Computed values

Calculations on tetragonal Sc$_4$AuZn$_3$ [P4/mmm, No. 123] with DFT (PBEsol) yield a ΔH$_f$ of -0.5 eV atom⁻¹.